Formula; Symmetry; Theory; Result
monoclinic TiPd₆Au₂; C2/m, #12; r²SCAN; "EFG V_zz (Ti) -0.77 ×10²¹ V/m²; electric field gradient asymmetry η at the titanium nucleus 0.80; magnitude of the Ti quadrupole coupling constant 4.60 MHz; highest pure quadrupole resonance frequency of titanium 0.917 MHz"
trigonal Cs₂LaNpSe₄; P3̄m1, #164; r²SCAN+rVV10; "EFG V_zz (Cs) -12.7 ×10²¹ V/m²; electric field gradient asymmetry η at the cesium nucleus 0.00; magnitude of the Cs quadrupole coupling constant 1.06 MHz; highest pure quadrupole resonance frequency of cesium 0.226 MHz; EFG V_zz (La) 3.58 ×10²¹ V/m²; electric field gradient asymmetry η at the lanthanum nucleus 0.00"
YSc2Sb; Cmcm; r²SCAN+rVV10; "EFG V_zz (Y) -4.30 ×10²¹ V/m²; electric field gradient asymmetry η at the yttrium nucleus 0.04; EFG V_zz (Sb) 1.52 ×10²¹ V/m²; electric field gradient asymmetry η at the antimony nucleus 0.60; magnitude of the Sb quadrupole coupling constant 19.9 MHz; highest pure quadrupole resonance frequency of antimony 5.63 MHz"
La2ScRh3Ge4; P-4m2; r²SCAN; "EFG V_zz (La) 5.65 ×10²¹ V/m²; electric field gradient asymmetry η at the lanthanum nucleus 0.35; magnitude of the La quadrupole coupling constant 28.2 MHz; highest pure quadrupole resonance frequency of lanthanum 5.96 MHz; EFG V_zz (Sc) 1.35 ×10²¹ V/m²; electric field gradient asymmetry η at the scandium nucleus 0.00"
tetragonal SrCaZn; P4/nmm, #129; r²SCAN; "EFG V_zz (Sr) -0.84 ×10²¹ V/m²; electric field gradient asymmetry η at the strontium nucleus 0.00; magnitude of the Sr quadrupole coupling constant 6.21 MHz; highest pure quadrupole resonance frequency of strontium 1.04 MHz; EFG V_zz (Ca) 0.80 ×10²¹ V/m²; electric field gradient asymmetry η at the calcium nucleus 0.00"
orthorhombic Cu₅Au₆Zn; Immm, #71; r²SCAN; "EFG V_zz (Zn) -0.62 ×10²¹ V/m²; electric field gradient asymmetry η at the zinc nucleus 0.33; magnitude of the Zn quadrupole coupling constant 1.82 MHz; highest pure quadrupole resonance frequency of zinc 0.533 MHz"
rhombohedral LiPm₂FeO₆; R3̄, #148; r²SCAN+U; "EFG V_zz (Li) 0.067 ×10²¹ V/m²; electric field gradient asymmetry η at the lithium nucleus 0.00; magnitude of the Li quadrupole coupling constant 0.064 MHz; highest pure quadrupole resonance frequency of lithium 0.032 MHz; EFG V_zz (Fe) 0.51 ×10²¹ V/m²; electric field gradient asymmetry η at the iron nucleus 0.13"
LiSrIn2Cl5; Cmc21; r²SCAN+rVV10; "EFG V_zz (Li) 0.069 ×10²¹ V/m²; electric field gradient asymmetry η at the lithium nucleus 0.10; magnitude of the Li quadrupole coupling constant 0.067 MHz; highest pure quadrupole resonance frequency of lithium 0.034 MHz; EFG V_zz (Sr) 3.60 ×10²¹ V/m²; electric field gradient asymmetry η at the strontium nucleus 0.39"